Task: estimate the MS-PBEl result for a neutral missing osmium atom (12-fold site) in C14 YbOs2 (ytterbium-rich, 36 atoms/cell) (remark: doubtful: it includes the strain energy of another functional's geometry).
Answer: energy of formation 1.99 eV

Task: estimate the BEEF-vdW result for the (11-20) surface plane of In4NP3 (P3m1, no. 156) (thickness t = 10.0 Å).
Answer: E_vac − E_CBM 4.81 eV

Task: estimate the SevenNet-0 (machine-learned potential) result for rhodium-site cobalt in LiZrRhSn (F-43m, no. 216) (1 out of 8).
Answer: substitution energy 0.92 eV

Task: estimate the HSE06 result for Zr4WGe3 (I4/mcm, no. 140).
Answer: calculated bandgap energy 0.00 eV

Task: estimate the LDA result for the (101) surface plane of ordered CoGa0.8Al0.2 (P4/mmm, no. 123) (thickness t = 11.1 Å) (remark: doubtful).
Answer: net magnetization 0.14 Bohr magnetons per atom

Q: What does HSE06 give for the (11-20) surface plane of Rh3Cu (R-3m, no. 166) (thickness t = 6.7 Å)?
A: The calculated bandgap energy is 0.00 eV.

Task: estimate the PBEsol result for TaWMo2 (Imm2, no. 44) (remark: without LO-TO splitting).
Answer: top zone-centre optical mode 263 cm-1

Task: estimate the B3PW91 result for strontium-site bismuth in strontium peroxide (SrO2) (Cmcm, no. 63) (1 out of 12).
Answer: calculated width of the largest electronic gap close to E_F 2.022 eV, calculated E_LUMO − E_HOMO 2.022 eV, net spin magnetisation per cell 1 μB and highest spin moment of any atom 0.343 μB

Task: estimate the PET-OMat-S (machine-learned potential) result for Mn3SiGe (R-3m, no. 166).
Answer: Debye temperature from elastic constants 478.2 K

Task: estimate the r2SCAN+D4 result for In4S2Se3Te (Pm, no. 6).
Answer: atomic volume 26.9 A^3/atom

Task: estimate the PBEsol result for the (110) surface plane of Ru2CoCuAl4 (P4mm, no. 99) (thickness t = 10.5 Å).
Answer: surface energy σ 2.13 J/m²

Q: What does LDA give for Ca substituting for Ga (site 1 of 2) in gamma-GaSe (R3m) (1 in 14) (remark: doubtful: it includes the strain energy of another functional's geometry)?
A: The substitution energy is -0.79 eV.

Task: estimate the HSE06 result for a (110) slab of Mg3La4Sc (thickness: approx. 11 Å).
Answer: electronic DOS in a window of about ±0.2 eV centered on the Fermi energy 0.846 states/eV per atom

Task: estimate the OFR2 result for platinum-site iron in 1T-platinum disulfide (1 out of 9) (remark: doubtful: the moment doesn't fit the electron count, so bands are partly filled on this k-mesh).
Answer: net spin magnetisation per cell 1.478 μB and highest spin moment of any atom 1.285 μB

Q: What does r²SCAN give for the (001) surface plane of Ni2Cu (I4_1/amd, no. 141) (thickness t = 5.2 Å)?
A: The electronic DOS in a window of about ±0.2 eV centered on the Fermi energy is 1.015 states/eV per atom, the spin polarization around the Fermi energy is -73.13 % and the highest spin moment of any atom is 0.751 μB.

Q: What does HSE06 give for indium-site silicon (site 2 of 5) in In5Al2P7 (P1, no. 1) (1 out of 10)?
A: The calculated width of the largest electronic gap close to E_F is 1.967 eV and the calculated E_LUMO − E_HOMO is 0.000 eV.

Q: What does rVV10 give for a neutral missing tellurium atom (next to 1 Bi and 5 Sb) in BiSb5Se6Te3 (P1, no. 1) (30-atom supercell, referenced to the pure elements)?
A: The energy of formation is 1.37 eV.

Task: estimate the LDA result for Se substituting for Zn (site 3 of 3) in alpha-Zn3P2 (P42/nmc) (1 in 24).
Answer: calculated width of the largest electronic gap close to E_F 0.403 eV and calculated E_LUMO − E_HOMO 0.403 eV
In experiments on undoped Zn3P2 (P42/nmc), the band gap is 1.5 eV (300 K, direct).

Task: estimate the N12 result for the (001) surface plane of Hf5Ru6Sn (Immm, no. 71) (thickness t = 13.6 Å) (remark: doubtful: it includes the strain energy of another functional's geometry).
Answer: surface energy σ 2.75 J/m²

Q: What does HSE06 give for thallium-site mercury in thallium(I) bromide (TlBr) (P6_3/mmc, no. 194) (1 out of 18) (remark: doubtful: it includes the strain energy of another functional's geometry)?
A: The substitution energy is 1.85 eV.

Q: What does PBEsol give for CsCuCoS2 (I-4m2, no. 119)?
A: The cell parameter a is 3.834 Å, the lattice parameter c is 13.82 Å, the crystal density is 5.225 g/cm³, the mean nearest-neighbour (NN) spacing is 2.535 Å and the shortest interatomic contact is 2.298 Å.

Q: What does PET-OMat-S (machine-learned potential) give for NbRuN (P4/nmm)?
A: The C44 is 131.7 GPa, the Hill-averaged Poisson ratio is 0.269, the v_L (polycrystal) is 7.095 km s⁻¹, the aggregate shear-wave velocity V_S is 3.986 km s⁻¹ and the Debye temperature from elastic constants is 572.5 K.

Q: What does HSE06 give for a neutral ruthenium antisite on the nickel site in RuIr6Ni (P4/mmm, no. 123) (32-atom supercell, referenced to the pure elements) (remark: doubtful: it includes the strain energy of another functional's geometry)?
A: The energy of formation is -0.74 eV.

Q: What does HSE06 give for Ca2SnS4 (Pbam, no. 55)?
A: The crystal density is 3.401 g/cm³, the mean nearest-neighbour (NN) spacing is 2.618 Å, the cell parameter a is 7.078 Å, the unit-cell parameter b is 11.44 Å, the lattice parameter c is 3.945 Å and the average S nearest-neighbor distance is 2.556 Å.
Measurements on Ca2SnS4 (orthorhombic, Pnma) find a density of 2.9256 g/cm³ (calculated from X-ray cell).

Q: What does optB88-vdW give for a neutral missing silver atom (14-fold site) in LaAg6Al2 (P4/mmm, no. 123) (36-atom supercell, referenced to the pure elements) (remark: doubtful: it includes the strain energy of another functional's geometry)?
A: The energy of formation is 0.88 eV.

Task: estimate the r2SCAN+SOC result for the (100) surface plane of ScAgAs2 (P4/nmm, no. 129) (thickness t = 9.6 Å).
Answer: E_vac − E_F 4.60 eV

Q: What does HSEsol give for the (010) surface plane of SrCF (C2/m, no. 12) (thickness t = 6.1 Å)?
A: The calculated bandgap energy is 4.39 eV.

Q: What does PBEsol give for a neutral missing gallium atom (site 1 of 2) in ordered In0.75Ga0.25P (R3m, no. 160) (48-atom supercell, referenced to the pure elements)?
A: The energy of formation is 4.16 eV.

Task: estimate the PBEsol result for SrPt2CuGa (I-4m2, no. 119).
Answer: E_f -0.57 eV atom⁻¹

Q: What does PBEsol give for the (001) surface of ZrVSb (I4/mmm) (14.3 Å film)?
A: The calculated bandgap energy is 0.00 eV.

Q: What does PBEsol give for a neutral missing tellurium atom (next to 4 Zn) in CdHg3Zn4Te8 (Pmm2, no. 25) (calculated in a cell of 32 atoms)?
A: The calculated width of the largest electronic gap close to E_F is 0.697 eV and the calculated E_LUMO − E_HOMO is 0.697 eV.

Task: estimate the PBEsol result for a neutral Ag-on-Au antisite in AuAgTe4 (P2/c) (24-atom cell).
Answer: average displacement of first-nearest-neighbor atoms away from the defect site 0.026 Å and maximum displacement of a host atom from its unrelaxed position 0.033 Å